Zn3(AsO4)2·8H2O (C2/m); r²SCAN+rVV10; exfoliation energy 39.9 meV/Å^2; energy of exfoliation 50 meV atom⁻¹; E_exf (unrelaxed layer) 62.1 meV/Å^2; ionisation energy of the monolayer 6.65 eV
TaHS2 (R3m); r²SCAN+rVV10; exfoliation energy 20.7 meV/Å^2; energy of exfoliation 50 meV atom⁻¹; ionisation energy of the monolayer 6.94 eV